Mg4SiGeSe8 in F-43m by r²SCAN => formation energy -0.9 eV/atom
cubic La2O3 in Ia-3 by LDA (remark: doubtful: it includes the strain energy of another functional's geometry) => formation energy -3.8 eV/atom [expt.: La2O3 (hexagonal, P-3m1): formation enthalpy = -428.6 kcal/mol, or -3.717 eV/atom (298 K)]
Ba4Ge2O in P21/m by PBEsol => formation energy -1.1 eV/atom
SnSi3CGe3 in Amm2 by r²SCAN (remark: doubtful: it includes the strain energy of another functional's geometry) => formation energy 0.5 eV/atom
Ti5Zn2Al in I4/mmm by r²SCAN+D3(BJ) (remark: doubtful: it includes the strain energy of another functional's geometry) => formation energy -0.3 eV/atom
Ni3Au2CuSn6 in P-3m1 by PET-OMat-S (machine-learned potential) => formation energy -0.2 eV/atom
H6SeSBr2 in R3m by PET-MAD-S 1.6+D3(BJ) (machine-learned potential) (remark: doubtful: it relaxed to a cell whose proportions differ from the given one's by over 8%) => formation energy -0.2 eV/atom
Hf2Ta2V3C7 in R-3m by PBEsol => formation energy -0.7 eV/atom
Hf2S3Te in C2/m, two-dimensional (2D) nanosheet, 1 layer by rVV10 => formation energy -1.4 eV/atom
RuRh2Pt in I-4m2 by PET-OMAD-S (machine-learned potential) => formation energy 0.0 eV/atom
ScAl3As4S16 in I-4 by LDA => formation energy -0.6 eV/atom
ScPtAgIn in F-43m by PET-MAD-S 1.6 (machine-learned potential) => formation energy -0.7 eV/atom
Nb4Ag3AuIn4 in Imm2 by HSE06 => formation energy 0.1 eV/atom
HBiSe2O6 in Cmc21 by r²SCAN+D3(BJ) => formation energy -1.0 eV/atom
C14 TaV2 by MACE-MPA-0 (machine-learned potential) => formation energy -0.1 eV/atom
InGa2Sn in P4/nmm by TM (remark: doubtful: it includes the strain energy of another functional's geometry) => formation energy 0.0 eV/atom
HfZr3Nb2V2N8 in P1 by PBEsol => formation energy -1.5 eV/atom
GeSi3C3Sn in Amm2 by HSE06 (remark: doubtful: it includes the strain energy of another functional's geometry) => formation energy 0.3 eV/atom
Au2CdSiSe4 in Pmn21 by HSE06 => formation energy -0.4 eV/atom
AgAu3In4O8 in R-3m by r²SCAN => formation energy -1.2 eV/atom
BaMgAg2In in I-4m2 by HSE06 (remark: doubtful: it includes the strain energy of another functional's geometry) => formation energy -0.3 eV/atom
Sc3Hf2N4 in C2/m by PBEsol => formation energy -1.8 eV/atom
TiIrGe in P-6m2 by HSE06 (remark: doubtful: it includes the strain energy of another functional's geometry) => formation energy -0.8 eV/atom
MnCo3Al4 in P4/mmm by WC (remark: doubtful: it includes the strain energy of another functional's geometry) => formation energy -0.5 eV/atom